Sr2Al7Ge [P4mm], (112) surface by r2SCAN => specific surface energy 0.7 J/m^2
Y<sub>2</sub>N(01-12) [P-3m1] by r2SCAN+rVV10 => specific surface energy 1.2 J/m^2
HfNiAl(20-21) [P-62m], spin-unpolarized by r2SCAN => specific surface energy 2.2 J/m^2
Sr2Cu2ZnO2S2 [I4/mmm], (116) surface by r2SCAN => specific surface energy 0.8 J/m^2